Calculated properties

With rVV10, we obtain for SnSi₂Ge₃ [Cm, monoclinic] ((001) plane strained biaxially by -2%) a computed bandgap energy of 0.0 eV.

Calculations on YTaN2O [Fmm2] with DFT (LDA) (remark: doubtful) yield a directional harmonic mean hole mass ⟨1/mh*⟩⁻¹ of 0.445 m₀.